DFT results

| Formula | Symmetry | Theory | Lowest optical phonon at the zone centre (negative if imaginary) [cm⁻¹] |
|---|---|---|---|
| C20H8Cl4N2 | P21/c | r²SCAN+D3(BJ) | 27.47 |